- surface-fluorinated (1̄11)-oriented monoclinic HfO₂ (fluorine areal density 18.3 nm⁻²), surface Hf atom (bonded to 7 O and F; 5.5 Å below the adsorbate-free surface's top heavy atom) beside intact adsorbed InMe3, θ = 0.76 nm⁻²: r²SCAN ΔSCF on r²SCAN+rVV10 geometries (remark: its lab check passed, but had no case like this; the surface is metastable, as it has a lower form; partly dissociated, with a bond stretched by over 18%; at best metastable, as a reacted form is lower; a bond of the surface opens; less sure for a transition metal in a compound) Hf 4f7/2 core-level shift with respect to the substrate line 0.05 eV, initial-state contribution to the Hf 4f7/2 core-level shift relative to the substrate peak 0.08 eV, screening component of the substrate-referenced hafnium 4f7/2 binding-energy shift -0.03 eV
- hydroxylated α-Al₂O₃(0001) (15.3 bridging OH/nm²), band of the Mo-F stretch of F bonded to Mo (the lower in wavenumber of 2 such; one mode per cell) at the reacting site after the step O-H* + MoF6 → O-MoF5* + HF, in-plane cell area of 1.4 nm²: PBEsol (remark: not checked against measurements; the product may have lower forms; less sure, as it couples to atoms that were held) out-of-plane IR intensity per cell 9.4 km/mol
- Si self-diffusion along the Σ9 (114)[1-10] symmetric tilt grain boundary in diamond-cubic Si, charge 0: DD-PBE0 (remark: not checked against measurements) total activation energy for diffusion along [11̄0] 2.57 eV, total activation energy for diffusion along [221̄] 3.19 eV
- wurtzite aluminum nitride [P6₃mc], complex formed by a germanium-on-aluminum substitution and the nitrogen self-interstitial, charge 0, Cs symmetry, local vibrational mode: the only one, an asymmetric N-N-Ge stretch: HSE06 at r²SCAN's lattice vibrational frequency in the harmonic approximation 1191 cm^-1
- amorphous In-Ga-Zn-O (In:Ga:Zn = 1:1:2), metal atom (of those within 4 Å) whose 1s level changes most at interstitial H (charge +1): HSE06 on r²SCAN geometries (remark: such values missed their lab check, which had only other elements; a learned potential made the glass; some sites include a lasting rearrangement of the glass) unsigned ¹¹⁵In QCC (C_Q), avg. of 6 In sites 200 MHz, smallest ¹¹⁵In NMR quadrupolar coupling magnitude C_Q among 6 sites where the atom in question is indium 107 MHz, max. absolute ¹¹⁵In QCC (C_Q, 6 In sites) 356 MHz, 1σ variation over 6 In sites in the unsigned ¹¹⁵In NMR quadrupolar coupling C_Q 95 MHz
- reaction C6H6* → cyclo[CCHCHCHCHCH]* + H* on Si-terminated Mo5Si3(110): harmonic transition-state theory on optB88-vdW//rev-vdW-DF2 (remark: the same calculation in rev-vdW-DF2 missed its lab check on barriers) log₁₀ of the forward rate constant k_f (s⁻¹) at 200 °C 8.6, log₁₀ of the forward rate constant k_f (s⁻¹) at 300 °C 9.6, log₁₀ of the forward rate constant k_f (s⁻¹) at 400 °C 10.4, log10 of the reverse rate constant in s⁻¹ at 300 °C, per site at unit coverages 3.8, log₁₀ of the surface reaction probability per collision from the gas phase at 300 °C -4.2
- Ir(cyclo[CCH₂CH₂CHCHCH₂CH₂CH])(EtCp)* → Ir(EtCp)* + cyclo[CCH₂CH₂CHCHCH₂CH₂CH]* on Ir(100): harmonic transition-state theory on r²SCAN+rVV10//rev-vdW-DF2 (remark: the same calculation in rev-vdW-DF2 missed its lab check on barriers; an adsorbate's ring lies on the surface, and has nearly left its metal; the saddle has no imaginary mode on a rigid slab; the barrier may be too low, as DFT didn't follow the whole path) log₁₀ of the forward rate constant k_f (s⁻¹) at 200 °C 2.4, log₁₀ of the forward rate constant k_f (s⁻¹) at 300 °C 4.2, log₁₀ of the forward rate constant k_f (s⁻¹) at 400 °C 5.5
- Al(CH₃)₂* → Al(CH₃)* + CH₃* on Rh(100): RPBE//rev-vdW-DF2 (remark: the saddle is mainly another motion than the bond's breaking) forward activation barrier from the adsorbed reactant 0.14 eV
- reaction Ni(CH2CHCH2)(Cp)* + O* → Ni(Cp)* + CH2CHCH2O* on Ni(111): r²SCAN+rVV10//rev-vdW-DF2 (remark: this method puts whole depositions too far uphill) reaction energy at infinite separation of the adsorbed species -1.12 eV
- alpha-quartz silica, complex formed by a gallium-on-silicon substitution and interstitial copper, charge +1, spin 1/2, about C1 symmetry, nucleus: O with 1 Si at 1.64 Å, 1 Ga at 1.90 Å and 1 Cu at 1.97 Å, 1.97 Å from the atom with the most spin: DD-PBE0 on HSE06 geometries a_iso(¹⁷O) -45.0 MHz, uniaxial hyperfine constant b of the oxygen-17 nucleus (A∥ = a + 2b) -10.5 MHz, ¹⁷O quadrupolar coupling constant C_Q 4.93 MHz, net spin within the atom's Voronoi cell 0.053 electrons
- N₂O(ads) → N₂(ads) + O(ads) on Ru(0001) at a CH₂CHCH₂ precoverage of 2.9 nm⁻², in-plane cell area 1.02 nm²: harmonic transition-state theory on RPBE//rev-vdW-DF2 log₁₀ of the forward rate constant k_f (s⁻¹) at 200 °C 11.7, log₁₀ of the forward rate constant k_f (s⁻¹) at 300 °C 12.0, log₁₀ of the forward rate constant k_f (s⁻¹) at 400 °C 12.2, log10 of the reverse rate constant in s⁻¹ at 300 °C, per site at unit coverages -14.2, log10 of the reactive sticking coefficient at 300 °C, neglecting site blocking by the layer -2.6
- initially bare diamond(100), with symmetric dimers (2×1), then modified (added F: 4.0 per nm²), recoil ejection of F from the surface, topmost F, bonded to 1 surface C atom, initial velocity along the outward normal, 1.01 nm² supercell, T = 0 K: RPBE on r²SCAN geometries (remark: the same calculation in r2SCAN missed its lab check on differences between elements' cohesive energies) ΔE for removal of neutral F to infinity (all atoms frozen) 4.90 eV
- 7.2 O per nm² adsorbed on fully Cl-capped Ge(111) (one Cl on every topmost Ge), surface area of 1.25 nm² per cell: r²SCAN+rVV10 (remark: a rebuilt layer, which a real surface needn't reach) pre-modification mean Bader charge of surface Ge that becomes bonded to 1 added O -0.01 e, post-modification mean Bader charge of surface Ge bound to 1 added O 0.66 e, mean Ge–Ge back-bond length before modification, for back bonds that stay intact, surface Ge bonded to 1 of the added O 2.450 Å, average backbond length to Ge after the modification for surface Ge bound to 1 of the added O (intact backbonds only) 2.429 Å
- amorphous SiO2 on amorphous InGaZnO4 (model 2), O atom (bonded to 1 H at 0.97 Å, 2 In at 2.14 to 2.20 Å and 1 Zn at 2.21 Å; bonded to the added H; 0.6 Å into the amorphous InGaZnO4 from the interface) at a Ga vacancy with added H (charge -2; 1.1 Å into the amorphous InGaZnO4 from the interface) in a stack: PBEsol ΔSCF on HSE06 geometries (remark: atoms' shifts narrowly missed their lab check; one small model of the interface; includes a wider rearrangement of the stack; atoms move off their sites) O 1s binding energy shift with respect to the same atom without the defect 0.82 eV, initial-state O 1s binding energy shift relative to the same atom in the defect-free structure 0.25 eV, final-state term of ΔE_B(O 1s) relative to the same atom in the defect-free model 0.57 eV
- amorphous Ga-Zn-O with Ga:Zn = 1:5, O atom (bonded to 4 Zn at 1.94 to 2.09 Å), quenched structure 3, no defects: r²SCAN with semicore states (remark: such values missed their lab check; a learned potential made the glass) C_Q(¹⁷O) -2.56 MHz
- IGZO [P2/m], osmium-on-gallium substitution, Ga and Zn ordered in rows, charge 0, spin 3/2, about Cs symmetry, nucleus: O with 1 Ga at 1.84 Å, 1 Os at 1.96 Å and 1 Zn at 2.03 Å, 1.96 Å from the atom with the most spin, mean of 2 alike: r²SCAN on HSE06 geometries ¹⁷O quadrupolar coupling constant C_Q 4.50 MHz, net spin within the atom's Voronoi cell 0.188 electrons
- Al(CH3)2Cl adsorbed on Al-terminated RuAl(100) precovered with 2.5 acac per nm², 1.61 nm² cell, acac: acetylacetonate: rev-vdW-DF2 shortest adsorbate-to-substrate Cl–Al bond distance 2.50 Å, Al-C bond length of the adsorbed species 1.97 Å, Al-Cl bond length of the adsorbed species 2.33 Å
- O vacancy in amorphous Ga–Zn–O with a cation ratio Ga:Zn of 1:2: DD-PBE0 (remark: a learned potential made the glass; not checked against measurements) spread (1σ) of the +2/0 defect transition level over sites 0.29 eV
- HZO [Pc], complex formed by a gallium-on-hafnium substitution and a tungsten-on-hafnium substitution, polar orthorhombic phase, Hf and Zr in alternate (001) planes, charge +1, atom: Ga with 6 O at 1.94 to 2.26 Å, part of the defect: HSE06 ΔSCF on r²SCAN geometries (remark: such values missed their lab check, which had only other elements) Ga 2p core-level shift with respect to Ga_Hf in the -1 charge state 0.14 eV
- amorphous In-Ga-O with In:Ga = 1:2, O atom (bonded to 3 Ga; 3.41 Å from the defect) at interstitial H (charge -1; as H on metal; nearest metals Ga at 1.5 Å, In at 2.7 Å, Ga at 2.8 Å, Ga at 3.5 Å and Ga at 3.6 Å): LAK on r²SCAN geometries (remark: such values missed their lab check; a learned potential made the glass; usually not the lowest form at this charge; includes a lasting rearrangement of the glass) C_Q(¹⁷O) 5.96 MHz
- amorphous In₂O₃ (a-In₂O₃), O atom (bonded to 4 In; 2.62 Å from the defect) at interstitial H (charge +1; as a hydroxyl; nearest metals In at 2.6 Å, In at 2.6 Å, In at 2.6 Å, In at 2.7 Å and In at 2.8 Å): HSE06 on r²SCAN geometries (remark: such values missed their lab check; a learned potential made the glass) C_Q(¹⁷O) -3.09 MHz
- CH₃OH(ads) → CH₃(ads) + OH(ads) on Br-covered Mo(321), initial Br coverage 6.3 atoms nm⁻², in-plane cell area 1.11 nm²: RPBE//rev-vdW-DF2 (remark: a structure isn't fully relaxed; the layer rearranges into a higher form than its reference, and a lower one may exist; a lower path, on which other bonds change too, may exist) forward activation barrier from the adsorbed reactant 0.90 eV, reverse reaction barrier with respect to separately adsorbed products 2.16 eV, TS energy shift, covered minus clean surface, gas-referenced 0.67 eV
- GaN, layered hexagonal, buckling suppressed by constraint, cation-site dopants Ca (8.33%) and Nb (4.17%), zero pressure, one Ga₄₂Ca₄Nb₂N₄₈ SQS: HSE06 on r²SCAN+rVV10 geometries (remark: not checked against measurements) energy relative to the wurtzite-type (B4) structure 378.5 meV per formula unit
- amorphous Ga-Zn-O with Ga:Zn = 2:1, 11 non-hydroxyl O atoms (those within 4 Å of the defect) at interstitial H (charge +1; as a hydroxyl; nearest metals Zn at 2.4 Å, Ga at 2.4 Å, Ga at 2.6 Å, Zn at 2.6 Å and Ga at 2.8 Å): r2SCAN (remark: not checked against measurements; a learned potential made the glass; includes a lasting rearrangement of the glass; without the cell's charged background, about 0.2 eV higher per unit of positive charge) mean initial-state ΔE_B(O 1s) relative to the same atoms with no defect -0.03 eV